Calculated properties

[PBE] zinc blende aluminium phosphide in F-43m, no. 216, point defect P_Al^×, P-rich environment, 54 atoms per supercell: formation energy = 1.69 eV
[PBE+D3] α-quartz germanium oxide (0001) surface, 7.6 Å thick: electron affinity = 5.68 eV
[PBE] tin (Sn), (111) surface slab, thickness ~8 Å, Ag replacing the outermost Sn atoms: work function = 4.16 eV
[HSE06@PBE] SnPtS2Se2 in Pm, sheet, 1 layer: computed band gap = 1.58 eV
[PBE] iron tetraboride (FeB4) in Pnnm, no. 58, (010) surface, 10.5 Å thick: work function = 5.88 eV
[r2SCAN] nickel monosilicide (NiSi) in Pmmn, no. 59, (010) surface, 9.8 Å thick: density of states within about 0.2 eV of the Fermi level = 0.338 states/eV per atom
[PBE] Co3Ir in P6_3/mmc, no. 194: density of states within about 0.4 eV of the Fermi level = 1.271 states/eV per atom, spin polarisation near the Fermi level = -7.27 %, largest spin moment on one atom = 1.502 μB
[vdW-DF-cx] ZrNiGe2 (100) surface in Pmn2_1, no. 31, 5.9 Å thick: density of states within about 0.2 eV of the Fermi level = 0.572 states/eV per atom
[PBE] SrCaTiRuO6 in Pmmm, no. 47: formation energy = -2.46 eV per atom
[PET-MAD-S 1.6 (machine-learned potential)] La2Pd5Au5 in P-3m1, no. 164, point defect V_La^×, 36-atom supercell, elemental reference states: formation energy = 4.52 eV
[MACE-MPA-0 (machine-learned potential)] Ru5Rh2 in C2/m, no. 12: formation energy = 0.08 eV per atom
[PBEsol] WMoTe4, nanosheet: density of states within about 0.4 eV of the Fermi level = 0.259 states/eV per atom